First-principles data

DFT-r2SCAN run on PrNiHg in No. 189, (101̄1)-oriented surface, NSP calculation finished: surface formation energy = 1.1 J m⁻²
DFT-r2SCAN run on B1 cerium monoantimonide finished: volume = 34 Å3/atom
r2SCAN+rVV10 run on P₄S₉ (tetraphosphorus nonasulfide) in No. 14 finished: net magnetic moment μ = 0.0 μ_B/atom
r2SCAN+U run on Mg2VO3 in C2/m finished: formation energy = -2.7 eV per atom